According to HSE06 hybrid DFT, HgCu2GeTe2SSe (Cm, monoclinic) (remark: doubtful: it includes the strain energy of another functional's geometry) has an energy of mixing from Cu2HgGeS3Se and Cu2HgGeTe3Se in the Cm structure of 24.08 meV/atom.